DFT-LDA predicts that In2PAs [P3m1] (-1.5% uniaxial strain along [0001]) has a lowest optical phonon at the zone centre (negative if imaginary) of 41.87 cm⁻¹.
MACE-MPA-0 (machine-learned potential) gives rhombohedral AgIn3O2 [R-3m] a lowest optical phonon at the zone centre (negative if imaginary) of -69.12 cm⁻¹.